DFT results

enargite-type Cu3SbS4, bismuth-for-antimony substitution, 1 in 4 / r²SCAN / substitution energy E_sub 0.1 eV
LuScMn3FeC4 (space group C2, #5) / HSE / calculated band gap 0.0 eV
Co5Ni4 intermetallic (space group I4/mmm, #139), neutral vacant cobalt site (next to 6 Co and 6 Ni), 27-atom cell / N12 / density of states within about 0.4 eV of the Fermi energy 1.213 states/eV per atom / spin polarization near the Fermi level -62.46 % / M_tot per cell 29.18 μB / largest local magnetic moment (spin contribution) 1.672 μB
B4AsP3 (space group P-43m, #215) / GGA-PBEsol / volume per atom 12 Å³/atom
Y3Pd2Sn3 intermetallic (space group P-62m, #189), (10-10) surface plane, 13.1 Å film / vdW-DF2 / work function Φ 4.0 eV
Ca4InSb (space group P4/mmm), (101) surface, 12.9 Å film / r²SCAN+SOC (remark: doubtful: it includes the strain energy of another functional's geometry) / surface energy 0.5 J/m2
ordered Si0.875Ge0.125 (space group Cm, #8) / r²SCAN / ΔE_mix vs. P63/mmc Si and P63/mmc Ge 4.566 meV per atom
titanium tin nitride Ti2SnN, (11-20) surface slab, about 8 Å thick (on the ordered crystal's own axes) / SOGGA / calculated band gap 0.0 eV
beryllium zinc sulfide BeZnS2 (space group Pmc21, #26) / GGA-PBEsol / B0 87 GPa
ScSH (space group P-6m2, #187), (11-20) surface plane, 3.5 Å film / HSE / calculated minimum direct energy gap 1.386 eV
copper(I) tetracyanoborate (CuBC4N4) (space group P-43m, #215), hafnium-for-copper substitution, 1 in 4 / r²SCAN / substitution energy E_sub 0.7 eV
Cd4ZnSSe4 (space group R3m, #160) / r²SCAN / calculated band gap 1.1 eV
Bi2Si2O7 (space group C2/m, #12) / r²SCAN+D3(BJ)-ATM / formation energy from the elements -2.3 eV/atom
D022 vanadium trialuminide, manganese-for-aluminum substitution (site 1 of 2), 3.7% Mn / BLYP / density of states within about 0.4 eV of the Fermi energy 0.392 states/eV per atom / spin polarization near the Fermi level 5.06 % / M_tot per cell 4.103 μB / largest local magnetic moment (spin contribution) 3.196 μB
AgCl (space group R3m), (11-20) surface, 10.4 Å film / r²SCAN (remark: doubtful: the cells may differ in a second way, such as a distortion that only some of them made, so their differences needn't come from the stated change) / surface energy 0.1 J/m2
Sn3Ge2S2Se8 (space group Cm), sheet, 1 layer / rVV10 (remark: doubtful: the gap is so narrow that the bands may be inverted) / average electron effective mass 0.36 m0